{"compound": "Ta2Si", "space_group": "I4/mcm", "system": "-2.4% biaxial strain in the (110) plane", "method": "HSE06 hybrid DFT", "calculated E_gap [eV]": 0.00, "measured": "unstrained Ta2Si (I4/mcm): band gap = 0 eV (metallic, no gap)"}
{"compound": "In3AlSb3As", "space_group": "Pmm2", "method": "r2SCAN meta-GGA", "average volume per atom [Å³/atom]": 31.8}
{"compound": "In3GaSeS3", "space_group": "Pm", "system": "-1% biaxial strain in the (001) plane", "method": "PET-OMat-S (machine-learned potential)", "remark": "without LO-TO splitting", "maximum zone-center phonon frequency (no LO-TO splitting) [cm⁻¹]": 327}
{"compound": "MgZnO2", "space_group": "Cmmm", "system": "+0.5% biaxial strain in the (001) plane", "method": "HSE06+BSE", "refractive index n at 589 nm with electron-hole interaction": 1.928}
{"compound": "In2Ga3As2Sb3", "space_group": "R3m", "system": "-0.5% biaxial strain in the (10-10) plane", "method": "r2SCAN meta-GGA", "lattice constant a [Å]": 4.339, "c [Å]": 52.94, "density ρ [g/cc]": 5.530, "average nearest-neighbor distance [Å]": 2.595, "shortest Sb–X distance (X in the first shell) [Å]": 2.635, "maximum distance from Sb to its first-shell neighbors [Å]": 2.824}
{"compound": "CuAuCdGeS3Te", "space_group": "P1", "system": "at 1 GPa", "method": "DFT (PBEsol)", "wavenumber of the lowest-lying optical phonon at the Brillouin zone centre (negative if imaginary) [cm⁻¹]": 27.88}
{"compound": "β-AuSe", "system": "+1.5% uniaxial strain along [001]", "method": "DFT-LDA", "calculated E_gap [eV]": 0.00, "measured": "unstrained AuSe (β, C2/m): band gap = 0.7 eV (bulk)"}
{"compound": "L12 FePd3", "space_group": "Pm-3m", "system": "at 10 GPa", "method": "MACE-MPA-0 (machine-learned potential)", "average volume per atom [Å³/atom]": 14.1}
{"compound": "BaN2", "space_group": "I4/mmm", "system": "on the lattice of SrN2", "method": "r2SCAN meta-GGA", "remark": "doubtful: two programs disagree under PBEsol", "Fermi-surface average of vF [10⁵ m/s]": 6.298}
{"compound": "TiPd6In", "space_group": "P4/mmm", "method": "r2SCAN+SOC", "average DOS within approximately ±0.2 eV of the Fermi level [states/eV per atom]": 0.400}
{"compound": "RaCaSe2", "space_group": "R-3m", "method": "DFT (PBEsol)", "elastic stiffness constant C33 [GPa]": 73.01, "elastic stiffness constant C44 [GPa]": 33.65, "Poisson's ratio (Voigt–Reuss–Hill average)": 0.261, "polycrystalline longitudinal sound velocity [km s⁻¹]": 3.676, "transverse wave speed cT in a polycrystalline solid [km s⁻¹]": 2.091, "Debye temperature ΘD from the average sound velocity [K]": 219.3}
{"compound": "KHTe", "space_group": "P1", "method": "GAM", "remark": "doubtful", "average volume per atom [Å³/atom]": 32.0}